| Compound | Space group | Theory | Atomic volume [A^3/atom] |
|---|---|---|---|
| Rb2Sc2HfTe6 | C2/m | r2SCAN+rVV10 | 35.5 |
| Dy₂SmNa₃S₆ | C2/m | r2SCAN meta-GGA | 22.9 |